Computed values

compound; case; method; remark; result
thermal atomic layer deposition of iridium on Ir(111) with Ir(MeCp)(cod) as precursor and N2H4 as co-reactant; doses: 10 Pa for 2 s then 100 Pa for 10 s, with 5 s purges, cod: 1,5-cyclooctadiene; a mean-field microkinetic model on RPBE//rev-vdW-DF2 (worse than guessing on published processes); "this model missed its lab check; the model has no sink for the precursor's carbon, so any that stays limits growth; no growth of Ir; that may be false, as this functional puts deposition too far uphill"; "net growth per cycle (GPC) of Ir at 100 °C 0.00 atoms/nm²; net growth per cycle (GPC) of Ir at 200 °C 0.00 atoms/nm²; net growth per cycle (GPC) of Ir at 300 °C 0.00 atoms/nm²; net growth per cycle (GPC) of Ir at 400 °C 0.00 atoms/nm²"
three-step thermal ALD of IrSi (IrCl(CO)3/SiHCl3/H2) on the Si termination of IrSi(011) (axis convention b < a < c); doses: 10 Pa for 2 s then 100 Pa for 10 s then 100 Pa for 10 s, with 5 s purges; a mean-field microkinetic model on r2SCAN+rVV10//rev-vdW-DF2 (worse than guessing on published processes); "this model missed its lab check; growth from the precursor alone may be false; the model has no sink for the precursor's carbon, so any that stays limits growth; some by-products' volatility is assumed; no growth of IrSi, with solid C favoured; that may be false, as this functional puts deposition too far uphill"; "net growth per cycle (GPC) of Ir at 100 °C 0.00 atoms/nm²; net growth per cycle (GPC) of Si at 100 °C 0.00 atoms/nm²"